Simulation summary

An O atom (bonded to 2 Ga and 1 Zn at 1.81 to 1.93 Å) in a-InGaZnO₄ at a low density of 4.75 g/cm³ (quenched structure 1, no defects) was studied in HSE06 on r²SCAN geometries (remark: such values missed their lab check; a learned potential made the glass), where its C_Q (e²qQ/h) of ¹⁷O equals 5.24 MHz.

Within r²SCAN+rVV10, a C atom (in a molecule with no bond to the surface; bonded to 3 H and C; one of 2 alike) of intact adsorbed acetone on amorphous SiO2 with 4.1 OH per nm² (coverage 0.69 per nm²) (remark: one small patch, and a learned potential made the glass; the surface is metastable, as it has a lower form; at best metastable, as a reacted form is lower) is found to have a carbon–hydrogen bond length of 1.09 angstrom, a r(C-C) of 1.49 angstrom and a height above the topmost non-hydrogen atom of the adsorbate-free surface of -0.4 angstrom.